Computed values

m-HfO$_{2}$, H$_{i}$–O$_{i}$ center, M$_{tot}$ = 0 μ_B at q = +1, M$_{tot}$ = 1 μ_B at q = 0, metastable state at q = 0 by hybrid DFT (HSE06) (remark: a lower electronic state was found; one charge is never the lowest (negative U); the host also self-traps holes; from an extrapolated curve; such barriers missed their lab check, and real ones can be far lower) → Marcus barrier for hole capture in charge state 0 0.05 eV
c-In$_{2}$O$_{3}$, point defect Rh$_{In}$, indium site having 6 oxygen neighbours, mean distance 2.18 Å, excess of spin-up over spin-down worth 2 μB at charge +2 and 1 μB at charge +1 by HISS (remark: the carrier changes its orbital on the way; such barriers missed their lab check, and real ones can be far lower) → Marcus activation energy for electron capture by the defect in charge state +2 1.14 eV
cubic Sc2O3 (space group Ia-3), vacancy of Sc, on the Sc site with 6 O neighbours at a mean 2.12 Å, net spin 0 μB at charge +1 and 1 μB at charge 0 by HISS (remark: the spin is unsure; may be a broken-symmetry spin state; such barriers missed their lab check, and real ones can be far lower) → Marcus barrier for hole capture in charge state 0 0.00 eV
zinc-blende SiGe (space group F-43m), Ir on Si's site, an ordered alloy, net spin 0 μB at charge +1 and 1 μB at charge 0 by HISS (remark: such barriers missed their lab check, and real ones can be far lower) → Marcus activation energy for electron capture by the defect in charge state +1 0.65 eV, Marcus barrier for hole capture in charge state 0 0.42 eV
wurtzite AlN (space group P6$_{3}$mc), point defect Al$_{N}$, spin state with total moment 2 μB for defect charge +2 and 3 μB for defect charge +1 by DD-r2SCAN (remark: such barriers missed their lab check, and real ones can be far lower) → Marcus activation energy for electron capture by the defect in charge state +2 0.94 eV, Marcus barrier for hole capture in charge state +1 0.75 eV
zincblende GaAs (space group F$\bar{4}$3m), point defect Ir$_{Ga}$, spin state with total moment 0 μB for defect charge +2 and 1 μB for defect charge +1 by DFT (r2SCAN) (remark: such barriers missed their lab check, and real ones can be far lower) → Marcus activation energy for electron capture by the defect in charge state +2 1.31 eV, height of the crossing point above the initial-state minimum in the configuration coordinate diagram, hole capture at q = +1 0.02 eV, Marcus barrier for hole capture in charge state +1 0.02 eV
monoclinic ZrO$_{2}$, point defect Ti$_{Zr}$, spin state with total moment 1 μB for defect charge +1 and 0 μB for defect charge 0 by HISS (remark: the same atoms are lower as another defect; from an extrapolated curve; such barriers missed their lab check, and real ones can be far lower) → Marcus activation energy for electron capture by the defect in charge state +1 2.29 eV
HfZrO4 (space group Pc), W on Hf's site next to interstitial H, net spin 1 μB at charge 0 and 2 μB at charge -1, in a metastable form at charge 0 by HISS (remark: the host also self-traps holes; such barriers missed their lab check, and real ones can be far lower) → Marcus barrier for hole capture in charge state -1 2.24 eV
alpha-quartz SiO$_{2}$, P$_{Si}$–O$_{i}$ center, M$_{tot}$ = 1 μ_B at q = 0, M$_{tot}$ = 0 μ_B at q = -1, metastable state at q = 0 by DFT (r2SCAN) (remark: one vibration describes it poorly; from an extrapolated curve; such barriers missed their lab check, and real ones can be far lower) → Marcus activation energy for electron capture by the defect in charge state 0 0.81 eV, height of the crossing point above the initial-state minimum in the configuration coordinate diagram, hole capture at q = -1 0.06 eV, Marcus barrier for hole capture in charge state -1 0.00 eV
β-Ga2O3 (space group C2/m), Os on Ga's site, on the Ga site with 6 O neighbours at a mean 2.00 Å, net spin 3 μB at charge +2 and 2 μB at charge +1 by DFT (r2SCAN) (remark: such barriers missed their lab check, and real ones can be far lower) → Marcus activation energy for electron capture by the defect in charge state +2 0.31 eV
beta-Si$_{3}$N$_{4}$, point defect C$_{Si}$, spin state with total moment 0 μB for defect charge -2 and 1 μB for defect charge -3 by DD-r2SCAN (remark: one charge is never the lowest (negative U); other motions may carry the capture; one vibration describes it poorly; the carrier changes its orbital on the way; from an extrapolated curve; such barriers missed their lab check, and real ones can be far lower) → Marcus barrier for hole capture in charge state -3 1.05 eV
α-Al$_{2}$O$_{3}$, point defect W$_{Al}$, spin state with total moment 1 μB for defect charge +2 and 2 μB for defect charge +1 by DD-r2SCAN (remark: a lower state was found; such barriers missed their lab check, and real ones can be far lower) → Marcus barrier for hole capture in charge state +1 1.44 eV